DFT results

r²SCAN+rVV10, averaged at 300 K gives YAlTe3 in Ama2 an average effective mass of holes of 0.47 m0.
r²SCAN, under hydrostatic pressure predicts that Si₂BP in I4̄2d, No. 122 has a bulk modulus under hydrostatic pressure of 126 GPa.
r²SCAN+rVV10 predicts that a (0 1 0)-oriented surface of Zn₂HgTe₃ in Cc, No. 9 has an ionization energy of 5.30 eV.
r²SCAN+U with the gap of HSE06, with independent particles gives V3MoO6 in R3 an imaginary refractive index k of the film at 365 nm of 0.60 and a film RI at 365 nm of 2.52.